{"formula": "ZrGeSi", "sg": "I4_1/amd", "xc": "DFT-r2SCAN", "shear modulus [GPa]": 89, "Young's modulus [GPa]": 216}
{"formula": "Hf5NbC5", "sg": "C2/m", "xc": "DFT-r2SCAN", "magnetic moment [Bohr magnetons per atom]": 0.00}
{"formula": "Sc2Fe3Co", "sg": "P-43m", "xc": "DFT-r2SCAN", "volume [A^3/atom]": 14.4}
{"formula": "Co2RhPd2", "sg": "I4/mmm", "xc": "DFT-r2SCAN", "maximum local magnetic moment [Bohr magnetons]": 2.27, "saturation magnetic polarisation Js [T]": 1.03, "magnitude of the spin polarization at the Fermi level [%]": 63, "energy change from FM to the most stable non-FM ordering [meV per magnetic atom]": 23.6}
{"formula": "Cu2SiTe2Se", "sg": "Cmc2_1", "case": "(0 2 1) surface plane", "xc": "r2SCAN+rVV10", "remark": "may be polar", "surface energy [J/m2]": 0.46}
{"formula": "Ti4Co7Si4", "sg": "P-4m2", "xc": "DFT-r2SCAN", "remark": "the magnetic order is undecided", "maximum local magnetic moment [Bohr magnetons]": 1.20, "saturation magnetic polarisation Js [T]": 0.33, "magnitude of the spin polarization at the Fermi level [%]": 73, "energy change from FM to the most stable non-FM ordering [meV per magnetic atom]": 1}
{"formula": "Y3CuO6", "sg": "P-1", "xc": "a learned potential, on a structure that the potential relaxed and DFT didn't", "volume after relaxation with a machine-learning interatomic potential instead of DFT [A^3/atom]": 12.73, "formation energy from a machine-learning potential on its own relaxed structure without DFT relaxation [eV per atom]": -3.146, "MLIP energy above competing phases (MLIP-relaxed structure, no DFT relaxation) [meV per atom]": 27}
{"formula": "Sr2Ga2O5", "sg": "P2_1/c", "xc": "DFT-r2SCAN", "heat of formation [eV per atom]": -2.51}
{"formula": "Ba2PF", "sg": "R-3m", "xc": "r2SCAN+rVV10", "magnetic moment [Bohr magnetons per atom]": 0.00}
{"formula": "Co7AuAs16O48", "sg": "C2/m", "xc": "r2SCAN+U", "remark": "the magnetic order is undecided", "magnetic moment [Bohr magnetons per atom]": 0.03}
{"formula": "K4LiMg2GaAs4", "sg": "I-42m", "xc": "DFT-r2SCAN", "ion-clamped dielectric constant (r²SCAN)": 6.18}
{"formula": "Hf7SnO16", "sg": "P2", "xc": "DFT-HSE06", "calculated fundamental gap including spin–orbit effects [eV]": 5.76}
{"formula": "LuNiSi2", "sg": "Cmcm", "xc": "DFT-r2SCAN", "volume [A^3/atom]": 15.4}
{"formula": "Co2CrGe Heusler alloy", "xc": "DFT-r2SCAN", "maximum local magnetic moment [Bohr magnetons]": 2.16, "saturation magnetic polarisation Js [T]": 1.01, "magnitude of the spin polarization at the Fermi level [%]": 98, "energy change from FM to the most stable non-FM ordering [meV per magnetic atom]": 96}
{"formula": "V3Ni10Cu5Pb2", "sg": "P-4m2", "xc": "DFT-r2SCAN", "surface energy for the energetically favored orientation and termination [J/m2]": 0.27, "electron work function for the energetically most favorable surface orientation and termination [eV]": 4.12}
{"formula": "Ba2SrBeO4", "sg": "P2_1/c", "xc": "r2SCAN+rVV10", "shear modulus [GPa]": 37, "Young's modulus [GPa]": 96}
{"formula": "EuPd3O4", "sg": "Pm-3n", "xc": "DFT-r2SCAN", "volume [A^3/atom]": 12.5}
{"formula": "SnVO3(PO4)", "sg": "P-1", "xc": "r2SCAN+rVV10", "volume [A^3/atom]": 15.0}
{"formula": "Sc2CoRhGe2", "sg": "P2_1/m", "case": "(1 0 0) surface plane", "xc": "DFT-r2SCAN", "surface energy [J/m2]": 1.80}
{"formula": "Cd10P2O4S9F4", "sg": "I-4", "case": "(0 0 1) surface plane", "xc": "HSE06, as a correction to r2SCAN+rVV10", "ionisation potential at the HSE06 level [eV]": 8.04, "EA (HSE06) [eV]": 5.73}
{"formula": "K2Ba3Hf2O5ClF5", "sg": "P4mm", "xc": "DFT-HSE06", "calculated direct band gap [eV]": 5.33}
{"formula": "In4Ga3O9(AsO4)", "sg": "R-3", "xc": "r2SCAN+rVV10", "volumetric mass density [g cm⁻³]": 6.59, "energy relative to the most stable decomposition products [meV per atom]": 80, "cohesive energy [eV per atom]": 4.70}
{"formula": "ordered Na0.4Li0.6FeO2", "sg": "R-3m", "xc": "r2SCAN+U+rVV10", "shear modulus [GPa]": 82, "Young's modulus [GPa]": 204}
{"formula": "CaTb2S4", "sg": "I-42d", "xc": "DFT-r2SCAN", "heat of formation [eV per atom]": -2.40}
{"formula": "CaMg2N2", "sg": "P-3m1", "case": "(0001) surface plane", "xc": "DFT-r2SCAN", "remark": "on (0001), next to Mg and N", "r2SCAN activation energy for H2 dissociation from the gas phase [eV]": 0.3, "r2SCAN saddle-point energy for H2 dissociation [eV]": 0.30, "final-state energy for H2 dissociation onto adjacent sites (r2SCAN) [eV]": -0.46}
{"formula": "ScNbC2", "sg": "R-3m", "case": "(10-14) surface plane", "xc": "r2SCAN+rVV10", "surface energy [J/m2]": 1.80}
{"formula": "K8Sr8BiV7O32", "sg": "P1", "xc": "DFT-r2SCAN", "heat of formation [eV per atom]": -2.73}
{"formula": "Sc3ZrP4", "sg": "Pm-3m", "xc": "DFT-r2SCAN", "magnetic moment [Bohr magnetons per atom]": 0.00}
{"formula": "Mg22Ti6O27", "sg": "Cmmm", "xc": "DFT-r2SCAN", "heat of formation [eV per atom]": -2.86}
{"formula": "Al6TcSi16SeO48", "sg": "P1", "xc": "r2SCAN+rVV10", "volumetric mass density [g cm⁻³]": 2.95, "energy relative to the most stable decomposition products [meV per atom]": 118, "cohesive energy [eV per atom]": 6.16}
{"formula": "Ba24In16P31Cl", "sg": "P1", "xc": "DFT-r2SCAN", "bulk modulus B0 [GPa]": 42}
{"formula": "D024 HfPt3", "sg": "P6_3/mmc", "xc": "DFT-r2SCAN", "volumetric mass density [g cm⁻³]": 19.71, "energy relative to the most stable decomposition products [meV per atom]": -148, "cohesive energy [eV per atom]": 7.00, "DOS at EF [per eV per atom]": 0.09}